Simulation summary

Calculations on niobium molybdenum selenide (NbMo₃Se₈) (P6̄m2, hexagonal) with GFN1-xTB (tight binding) (remark: doubtful: it relaxed to a cell whose proportions differ from the given one's by over 8%) yield an electronic density of states near the Fermi level (within about 0.4 eV) of 0.298 states/eV per atom. With DFT (PBEsol), we obtain for a neutral C interstitial in V4MoAl (P4/mmm) (24-atom cell) (remark: doubtful: the average over energy may be far from the value at the Fermi level itself, and can even change the other way) an electronic density of states near the Fermi level (within about 0.4 eV) of 0.895 states/eV per atom. Calculations on gold indium antimonide (Au₃In₂Sb₂) (P1̄, triclinic) with vdW-DF-C09 yield an electronic density of states near the Fermi level (within about 0.4 eV) of 0.368 states/eV per atom. Calculations on Ba2Pd4AuSn3 (P-4m2) with HISS yield an electronic density of states near the Fermi level (within about 0.4 eV) of 0.428 states/eV per atom. With SOGGA, we obtain for Mo₃Re₂S₇Te₃ (Cm, monoclinic) an electronic density of states near the Fermi level (within about 0.4 eV) of 0.204 states/eV per atom. Calculations on Mn₄VFeAl₂ intermetallic (P4/mmm, tetragonal) with DFT (r2SCAN) (remark: doubtful) yield an electronic density of states near the Fermi level (within about 0.4 eV) of 0.473 states/eV per atom, a spin polarization near EF of -1.50 % and a max. atomic spin moment ms of 3.166 μB. With DFT (PBEsol), we obtain for a neutral Ga-on-B antisite (site 2 of 5) in GaB5P6 (Cm) (24-atom cell) an electronic density of states near the Fermi level (within about 0.4 eV) of 0.038 states/eV per atom. Calculations on Sc₃Ga intermetallic (Pm3̄m, cubic) with DFT (PBEsol) yield an electronic density of states near the Fermi level (within about 0.4 eV) of 1.302 states/eV per atom, an isotropic shear modulus μ (Hill approximation) of 40.82 GPa, a VRH-averaged elastic modulus E of 102.3 GPa, an elastic stiffness constant C11 of 112.1 GPa, an elastic stiffness constant C12 of 47.40 GPa and an elastic stiffness constant C44 of 47.68 GPa. With DFT (r2SCAN), we obtain for Nb_Mg in AlB2-type magnesium diboride (P6/mmm, hexagonal) (25% Nb) an electronic density of states near the Fermi level (within about 0.4 eV) of 0.263 states/eV per atom. Calculations on Cd_Sr in distrontium cuprate (Immm, orthorhombic) (1 in 10) with vdW-DF-C09 yield an electronic density of states near the Fermi level (within about 0.4 eV) of 0.129 states/eV per atom. With DFT (r2SCAN), we obtain for zirconium titanium nitride (Zr₄TiN₅) (R3̄m, rhombohedral) an electronic density of states near the Fermi level (within about 0.4 eV) of 0.348 states/eV per atom. Calculations on Oᵢ× in Hf₃ZrCN₃ (Pm3̄m, cubic) (32-atom cell) with DFT (PBEsol) yield an electronic density of states near the Fermi level (within about 0.4 eV) of 0.236 states/eV per atom. Calculations on vanadium on a lattice site in ruthenium (4.17% V) with DFT (PBEsol) yield an electronic density of states near the Fermi level (within about 0.4 eV) of 0.818 states/eV per atom. With TASK, we obtain for Co_Ni (next to 4 Fe, 4 Mn and 4 Ni) in MnFe₅Ni₄ intermetallic (P4/mmm, tetragonal) (12.5% Co) an electronic density of states near the Fermi level (within about 0.4 eV) of 0.625 states/eV per atom, a spin polarization near EF of -60.01 %, a net magnetic moment of the simulation cell (spin only) of 41.4 μB and a max. atomic spin moment ms of 3.513 μB. Calculations on P_C (6-fold site) in Al₈C₃N₄ (R3̄m, rhombohedral) (1 in 9) with DFT (r2SCAN) yield an electronic density of states near the Fermi level (within about 0.4 eV) of 0.117 states/eV per atom. With DFT (r2SCAN), we obtain for a neutral Ti-on-Ru antisite (next to 2 Al and 6 Ti) in Ti2Ru3RhAl2 (Pmm2) (32-atom cell) an electronic density of states near the Fermi level (within about 0.4 eV) of 0.378 states/eV per atom. Calculations on V_Pt× (next to 1 P) in yttrium platinum phosphide (Y₂Pt₆P) (C2/m, monoclinic) (36-atom cell) with DFT (PBEsol) yield an electronic density of states near the Fermi level (within about 0.4 eV) of 0.407 states/eV per atom. Calculations on Oᵢ× in CaAg₂Cu₉ intermetallic (C2/m, monoclinic) (36-atom cell) with BEEF-vdW yield an electronic density of states near the Fermi level (within about 0.4 eV) of 0.302 states/eV per atom. Calculations on a neutral W vacancy (next to 10 Si) in W3Mo2GeSi9 (Fmm2) (45-atom cell) with hybrid DFT (HSE06) yield an electronic density of states near the Fermi level (within about 0.4 eV) of 0.082 states/eV per atom. Calculations on Bi_Se in Zr₃Se₂Te₄ (P3̄m1, trigonal) (1 in 8) with DFT (r2SCAN) yield an electronic density of states near the Fermi level (within about 0.4 eV) of 0.263 states/eV per atom. Calculations on V_Sn× (site 2 of 2) in Sn₂Si₆C₇Ge (Cm, monoclinic) (32-atom cell) with DFT (PBEsol) yield an electronic density of states near the Fermi level (within about 0.4 eV) of 0.170 states/eV per atom. With DFT (PBEsol), we obtain for Zr substituting for V in VCo3 (Pm-3m) (1 in 8) an electronic density of states near the Fermi level (within about 0.4 eV) of 1.084 states/eV per atom. Calculations on lutetium copper arsenide (LuCuAs₂) (P4/nmm, tetragonal) with r2SCAN+rVV10 yield an electronic density of states near the Fermi level (within about 0.4 eV) of 0.223 states/eV per atom. With DFT (r2SCAN), we obtain for ThCr2Si2-type NpCo₂Si₂ (remark: not the ground state) an electronic density of states near the Fermi level (within about 0.4 eV) of 0.818 states/eV per atom, a spin polarization near EF of 40.43 % and a max. atomic spin moment ms of 3.336 μB.